Computed values

Np$_{2}$MnI$_{8}$ (C2/m) by r²SCAN+U+rVV10 -> energy above the hull (EAH) 20 meV per atom
Ni5Ga (Cmmm) by r²SCAN with spin–orbit coupling -> anisotropy constant K 0.084 MJ/m³, magnetocrystalline energy 0.0068 meV per magnetic atom, anisotropy field B$_{a}$ 0.51 T, κ (magnetic hardness) 0.78, theoretical limit of the magnetic energy product (BH)_max 34 kJ/m³
barium calcium carbonate (BaCa(CO3)2) (P21/m, No. 11), at a temperature of 300 K by DFT-r2SCAN -> intragrain lattice thermal conductivity along b for a grain size of 100 nm 1.6 W/mK, κ$_{L}$ along c in a single 100 nm grain 0.99 W/mK
Hg$_{2}$CuBSe$_{4}$ (I-4), holes by HSE06 with spin–orbit coupling -> S at carrier concentration 1e+18 cm⁻³ and T = 300 K 469 uV/K, S at carrier concentration 1e+19 cm⁻³ and T = 300 K 284 uV/K, S at carrier concentration 1e+20 cm⁻³ and T = 300 K 134 uV/K, S at carrier concentration 1e+21 cm⁻³ and T = 300 K 59 uV/K
LaOTeS$_{2}$ (P4/nmm) by DFT-r2SCAN -> light transmittance τ$_{v}$ of a 10 nm layer 54 %
monolayer BiTeBr stacked on monolayer PtSe$_{2}$ by HSE06 with a spin-orbit shift -> calculated band gap of the bottom layer 1.741 eV, calculated band gap of the top layer 1.226 eV
ZrBaO$_{3}$ (R-3c), Zr-site Nb (Nb$_{Zr}$), growth conditions giving the lowest defect formation energy by r²SCAN with HSE06 band edges (remark: further charges may be stable) -> defect formation enthalpy with the Fermi energy at midgap -1.40 eV
Sn$_{3}$CaBa$_{4}$O$_{12}$ (Im-3m) by DFT-HSE06 -> magnitude of the largest O magnetic moment within atomic spheres 0.27 μB
BaSCNCl (P2$_{1}$/m), 300 K by DFT-r2SCAN -> 90% thermal conductivity accumulation frequency at 100 nm grain size 118 cm^-1
HgCu$_{2}$SiTeS$_{3}$ (Cm), Hg-site Pm (Pm$_{Hg}$) by DFT-HSE06 (remark: further charges may be stable; 4f levels left out) -> (+1/−1) level relative to the valence band maximum 1.14 eV, (+1/−1) level's depth below the conduction band minimum 0.07 eV
Sr$_{3}$GeO$_{5}$ (P4/ncc), Ge-site Al (Al$_{Ge}$), growth conditions giving the lowest defect formation energy by r²SCAN with HSE06 band edges (remark: further charges may be stable) -> defect formation energy of the 0 charge state for E$_{F}$ at the valence band edge 0.50 eV, defect formation energy of the -1 charge state for E$_{F}$ at the valence band edge 1.55 eV
AuPd$_{2}$Mn (Fm-3m) by r²SCAN with spin–orbit coupling -> Mn orbital magnetic moment (spin quantization axis along c) 0.018 μB, μ$_{orb}$ of Mn (spins ∥ a) 0.016 μB, μ$_{orb}$ of Au (spins ∥ a) 0.009 μB
CaMg2Au2Ga2 (R-3m), 197Au Mössbauer spectrum by DFT-r2SCAN -> quadrupolar splitting for Au 1.93 mm/s, principal EFG component V$_{zz}$ at the Au site 18.2 ×10²¹ V/m², η$_{Q}$(Au) 0.00
double perovskite TaInBa$_{2}$O$_{6}$, In vacancy (V$_{In}$), growth conditions giving the lowest defect formation energy by r²SCAN with HSE06 band edges -> defect formation energy of the +1 charge state for E$_{F}$ at the valence band edge 3.51 eV
Li4CoIrO6 (C2) by r²SCAN+U -> principal EFG component V$_{zz}$ at the Ir site 26.0 ×10²¹ V/m², η$_{Q}$(Ir) 0.32
monolayer Bi$_{2}$Te$_{2}$S stacked on monolayer GeH by r²SCAN+rVV10 with HSE06 band edges (remark: unreliable, as it has next to no gap; this method failed a lab check: barrier for holes) -> VBM of the bottom layer relative to the top layer 0.463 eV
monolayer BiBrTe stacked on monolayer In2Se3-tet by r²SCAN+rVV10 with HSE06 band edges (remark: this method failed a lab check: barrier for holes) -> VBM of the bottom layer relative to the top layer 0.367 eV
PdIrLa$_{2}$ (Amm2) by DFT-r2SCAN -> principal EFG component V$_{zz}$ at the Ir site 8.95 ×10²¹ V/m², η$_{Q}$(Ir) 0.53, unsigned quadrupole coupling constant (QCC) of Ir 177 MHz, highest Ir NQR frequency 92.4 MHz
IrNi$_{9}$Ge$_{2}$ (P4/mmm), 193Ir nuclear gamma resonance (NGR) spectrum by DFT-r2SCAN -> quadrupolar splitting for Ir -0.78 mm/s, principal EFG component V$_{zz}$ at the Ir site -5.06 ×10²¹ V/m², η$_{Q}$(Ir) 0.00
LaSbO$_{4}$ (P2$_{1}$/c), Sb-site Si (Si$_{Sb}$), growth conditions giving the lowest defect formation energy by r²SCAN with HSE06 band edges (remark: further charges may be stable) -> defect formation energy of the +1 charge state for E$_{F}$ at the valence band edge 0.91 eV
Sr3IrIn (Pmmn), 193Ir Mössbauer spectrum by DFT-r2SCAN -> quadrupolar splitting for Ir 1.69 mm/s, principal EFG component V$_{zz}$ at the Ir site 9.86 ×10²¹ V/m², η$_{Q}$(Ir) 0.84
Zr(PO4)F (C2/c) by DFT-r2SCAN -> RMS atomic displacement (Zr, a axis, 298 K) 0.069 angstrom, b-axis RMS displacement of Zr at 298 K 0.091 angstrom, √⟨u_c²⟩ of Zr at 298 K 0.069 angstrom, RMS atomic displacement (P, a axis, 298 K) 0.073 angstrom, b-axis RMS displacement of P at 298 K 0.077 angstrom, √⟨u_c²⟩ of P at 298 K 0.075 angstrom
TiCu$_{2}$Se$_{3}$ (C2/m), interstitial H atom (H$_{i}$) by DD-RSH-CAM -> (+1/0) level relative to the valence band maximum 0.46 eV, (+1/0) level's depth below the conduction band minimum 0.48 eV
Ni$_{2}$BiNa$_{2}$O$_{6}$ (C2/m) by r²SCAN+U -> energy above the hull (EAH) 39 meV per atom
h-BN, defect pair of N-site C and a N vacancy (C$_{N}$–V$_{N}$) by DFT-HSE06 (remark: C_N–v_N(0) is lower with its parts further apart) -> total spin moment for q = 0 0 μB
C$_{6}$H$_{4}$Cl$_{2}$CoN$_{2}$ (Pnma) by r²SCAN+rVV10 -> mean Co spin moment together with the spin it induces in its surroundings 3 μB
CsPoF$_{6}$ (R-3m) by r²SCAN shifted to the HSE06 gap -> birefringence in the long-wavelength limit 0.026, birefringence at 589 nm 0.023, direct absorption edge (α = 1 μm⁻¹) 1.67 eV
amorphous Fe$_{76}$B$_{14}$Nb$_{10}$ by DFT-r2SCAN (remark: a learned potential made the glass; the density missed its lab check) -> modulus of elasticity 135.509 GPa, mean coordination by solid-angle shells 12.275, mean bond length by solid-angle shells 2.549 Å
LiMn3(HSeO3)6(SeO3)2 (R-3), at 300 K by r²SCAN+U -> lattice thermal conductivity along the c axis 1.3 W/mK
luzonite AlGa$_{3}$As$_{4}$, Ga self-interstitial (Ga$_{i}$) by r²SCAN with HSE06 band edges (remark: further charges may be stable) -> (+3/+1) level relative to the valence band maximum 0.25 eV, (+3/+1) level's depth below the conduction band minimum 1.41 eV
monoclinic HfO2 (P21/c), interstitial Au, in the growth that favours it most by r²SCAN with HSE06 band edges (remark: further charges may be stable) -> defect formation energy of the +3 charge state for E$_{F}$ at the valence band edge -1.23 eV
Ni6Pd2N (Fm-3m) by DFT-r2SCAN -> spin wave stiffness parameter D$_{sw}$ 242 meV Å², exchange stiffness constant 4.3 pJ/m